Simulation summary

r2SCAN+D3 gives Cd3AlSbTe3 (R3m, no. 160) a calculated band gap of 1.26 eV.

r2SCAN+rVV10 predicts that Cs2AgAuCl6 (I4/mmm, no. 139) has a density of 4.57 g/cm³, an energy above competing phases of -16 meV/atom and a cohesive energy of 3.02 eV/atom.

r2SCAN+rVV10 fit to orders, mean field gives Rb2CrBr2Cl2 (Cmce, no. 64) a mean-field Curie temperature by the fit to orders of 474 K.

r2SCAN meta-GGA predicts that NaPt4Si3 (P4/mmm) has a formation energy of -0.72 eV/atom.